First-principles data

gas-phase reaction SiMe3(NHEt) → SiMe3 + NHEt by a collision-limit estimate on CCSD(T)//PBE0-D3(BJ) (remark: not checked against measurements) → upper-limit estimate of log10(k_∞ / s⁻¹) at T = 200 °C -27.9, upper-limit estimate of log10(k_∞ / s⁻¹) at T = 300 °C -19.6, upper-limit estimate of log10(k_∞ / s⁻¹) at T = 400 °C -13.9
the gas-phase reaction VH4 → VH3 + H by a collision-limit estimate on PBE0-D3(BJ) (remark: not checked against measurements) → upper-limit estimate of log10(k_∞ / s⁻¹) at T = 200 °C -0.8, upper-limit estimate of log10(k_∞ / s⁻¹) at T = 300 °C 2.2, upper-limit estimate of log10(k_∞ / s⁻¹) at T = 400 °C 4.3
gas-phase reaction Mo(OH)6 → Mo(OH)5 + OH by a collision-limit estimate on CCSD(T)//PBE0-D3(BJ) (remark: not checked against measurements) → upper-limit estimate of log10(k_∞ / s⁻¹) at T = 200 °C -4.3, upper-limit estimate of log10(k_∞ / s⁻¹) at T = 300 °C -0.2, upper-limit estimate of log10(k_∞ / s⁻¹) at T = 400 °C 2.7
gas-phase reaction Hf(MeCp)Me3 → Hf(MeCp)Me2 + Me by a collision-limit estimate on CCSD(T)//PBE0-D3(BJ) (remark: not checked against measurements) → upper-limit estimate of log10(k_∞ / s⁻¹) at T = 200 °C -17.4, upper-limit estimate of log10(k_∞ / s⁻¹) at T = 300 °C -11.1, upper-limit estimate of log10(k_∞ / s⁻¹) at T = 400 °C -6.8